Simulation summary

Within PBE+SOC, gray arsenic [#166] is found to have a theoretical band-gap energy of 0.0 eV. When As (amorphous) is measured, the band gap is 1.18 eV (300 K).

Within PBE+D3, LiAu [R-3m] is found to have a N(E) within ~0.2 eV of EF of 0.301 states/eV per atom and a mean Fermi speed of 9.847 10⁵ m/s.

rock-salt scandium(III) nitride [#225] was studied in PBE, where its GH equals 156.7 GPa, its aggregate Young's modulus Y (VRH) equals 372.7 GPa, its elastic stiffness constant C11 equals 389.4 GPa, its elastic stiffness constant C12 equals 104.9 GPa, its elastic stiffness constant C44 equals 167.2 GPa and its polycrystalline Poisson's ratio ν (Hill average) equals 0.189.

Within SevenNet-0 (machine-learned potential), Mg2HgSeTe2 [#156] is found to have a GH of 11.85 GPa, an aggregate Young's modulus Y (VRH) of 32.02 GPa, an elastic stiffness constant C11 of 51.15 GPa, an elastic stiffness constant C12 of 26.48 GPa, an elastic stiffness constant C13 of 26.04 GPa and an elastic stiffness constant C33 of 63.64 GPa.

Y2Bi2SbCl [#156] was studied in r2SCAN+rVV10, where its N(E) within ~0.4 eV of EF equals 0.672 states/eV per atom.

Within WC, ordered Na0.5Li0.5AlO2 [#7] (-1% biaxial strain in the (100) plane) is found to have a directionally averaged hole effective mass (harmonic mean) of 2.946 m_e.

Within PET-MAD-S 1.6 (machine-learned potential), InGa2B2P5 [#119] is found to have an E_f of -0.2 eV atom⁻¹.

ordered AgZn0.5Hg0.5AsS3 [#1] was studied in rVV10, where its theoretical band-gap energy equals 1.4 eV.

Within PBE+U, AuCrF4 [#11] is found to have a magnetic moment per atom of 0.5 μB per atom.

A 2D form of tantalum(IV) selenide was studied in PW91, where its N(E) within ~0.2 eV of EF equals 0.798 states/eV per atom.

ordered LiTa0.5Nb0.5O3 [#107] (+1.5% biaxial strain in the (001) plane) was studied in PBEsol, where its lattice parameter along the a axis equals 5.603 Å, its length of lattice vector c equals 7.973 Å, its D_calc equals 5.091 g cm⁻³, its average nearest-neighbor distance ⟨dNN⟩ equals 1.941 Å, its distance from lithium to the closest atom in its first coordination shell equals 2.091 Å and its largest Li–ligand distance in the first coordination shell equals 2.091 Å.

AgCd2InSe4 [#8] was studied in MACE-MPA-0 (machine-learned potential), where its GH equals 11.71 GPa and its aggregate Young's modulus Y (VRH) equals 31.90 GPa.

GaAlNP [#156] was studied in LDA, where its lowest zone-center optical phonon frequency (negative if imaginary) equals 117.7 1/cm.

Within PET-OMAD-S (machine-learned potential), RuC2 [#59] is found to have a GH of 143.9 GPa, an aggregate Young's modulus Y (VRH) of 366.7 GPa, a highest zone-center phonon frequency of the computed cell of 1472 1/cm, a polycrystalline Poisson's ratio ν (Hill average) of 0.274, a vL (polycrystal) of 8.015 km/s and a transverse wave speed cT in a polycrystalline solid of 4.471 km/s.

Within PBEsol, RuCo2Pt3Ni2 [#99] (remark: doubtful) is found to have a length of lattice vector c of 14.43 Å.

Within r2SCAN, CdSn5S6 [#6] (-1.5% biaxial strain in the (010) plane) is found to have an effective mass of electrons of 0.42 m_e.